First-principles data

DFT-r2SCAN gives Al5In3N4P4 (Cm, monoclinic) (remark: doubtful: it includes the strain energy of another functional's geometry) a ΔH_mix relative to In2NP (Pmc21) and Al2NP (Pmc21) of 82.81 meV atom⁻¹.